First-principles data

Zr5Ta3Rh (Imm2); r²SCAN; density of states within about 0.4 eV of the Fermi level: 1.226 states/eV per atom; energy of mixing from Zr8Rh and Ta8Rh in the I4/mmm structure: 111.5 meV/atom
Au$_{5}$Ag$_{4}$Zn$_{4}$ (P$\bar{1}$), neutral gold on the silver site (Au$_{\mathrm{Ag}}$), 26-atom supercell; DFT-LDA (remark: doubtful); density of states within about 0.4 eV of the Fermi level: 0.303 states/eV per atom
Ni2AuIn (P4/mmm), Cu substituting for Au, 1 in 8; GGA-PBEsol (remark: doubtful: the average over energy may be far from the value at the Fermi level itself, and can even change the other way); density of states within about 0.4 eV of the Fermi level: 0.562 states/eV per atom
Pt5SnSb (P4/mmm), neutral Pt vacancy (12-fold site), 28-atom cell; HISS; density of states within about 0.4 eV of the Fermi level: 0.257 states/eV per atom
Mo$_{4}$Co$_{3}$ (P6/mmm); GGA-PBEsol; density of states within about 0.4 eV of the Fermi level: 1.107 states/eV per atom; shear modulus (Hill average): 128.7 GPa; Young's modulus (Hill average): 336.4 GPa; elastic constant C11: 461.0 GPa; elastic constant C12: 248.3 GPa; elastic constant C13: 148.1 GPa
Hf$_{2}$Al$_{2}$Si$_{2}$C$_{5}$ (R3m); GGA-PBEsol; density of states within about 0.4 eV of the Fermi level: 0.164 states/eV per atom
Mn$_{2}$PtAg (F222); SOGGA11; density of states within about 0.4 eV of the Fermi level: 0.615 states/eV per atom; spin polarisation near the Fermi level: -37.80 %; largest spin moment on one atom: 3.841 μB
Ru4Co3NiAl8 (I4/mmm); r²SCAN; density of states within about 0.4 eV of the Fermi level: 0.425 states/eV per atom; energy of mixing from RuCoAl2 and RuNiAl2 in the P4/mmm structure: -5.121 meV/atom
FeIr$_{2}$ (P$\bar{3}$m1); GGA-PBEsol; density of states within about 0.4 eV of the Fermi level: 1.068 states/eV per atom; spin polarisation near the Fermi level: -0.95 %; largest spin moment on one atom: 2.348 μB
MnFe8Pd3 (Pmmm); r²SCAN; density of states within about 0.4 eV of the Fermi level: 0.669 states/eV per atom; spin polarisation near the Fermi level: -60.15 %; largest spin moment on one atom: 3.750 μB
YCrPt$_{6}$ (P4/mmm); r²SCAN; density of states within about 0.4 eV of the Fermi level: 0.937 states/eV per atom; spin polarisation near the Fermi level: 35.41 %; largest spin moment on one atom: 3.295 μB
La$_{3}$Zn$_{2}$Sn$_{2}$ (Immm); r2SCAN+SOC; density of states within about 0.4 eV of the Fermi level: 0.763 states/eV per atom
Y$_{2}$RhPt$_{5}$ (Pbam), neutral interstitial hydrogen atom (H$_{\mathrm{i}}$), 32-atom supercell; DFT-LDA; density of states within about 0.4 eV of the Fermi level: 0.747 states/eV per atom
Ti$_{2}$TaSn (P4$_{2}$/mmc), neutral titanium vacancy (V$_{\mathrm{Ti}}$), 32-atom supercell; r²SCAN; density of states within about 0.4 eV of the Fermi level: 1.224 states/eV per atom
Ti$_{5}$AgAl$_{4}$ (P4/mmm), neutral silver vacancy (V$_{\mathrm{Ag}}$), 40-atom supercell; MS-B86bl; density of states within about 0.4 eV of the Fermi level: 0.877 states/eV per atom
Hf$_{3}$NbS$_{8}$ (P$\bar{3}$m1), sulfur-site bromine (Br$_{\mathrm{S}}$) (site 3 of 4), 1 out of 24; rVV10; density of states within about 0.4 eV of the Fermi level: 0.340 states/eV per atom